Computed values

CuAu-I ordered InGaAs2 [P-4m2], Be on Ga's site next to S on As's site, In and Ga in alternate (001) planes (the real alloy is mostly random), charge 0, Cs symmetry / HSE06 at r²SCAN's lattice / Be-S bond distance at the defect in the 64-site cell with one k-point 2.321 Å